Simulation summary

* Nb2Br3Cl5 [P1, triclinic]: HSE06+D3(BJ)-ATM (remark: doubtful: it includes the strain energy of another functional's geometry) mixing energy relative to NbCl4 and NbBr4 in the C2/m structure 16.46 meV atom⁻¹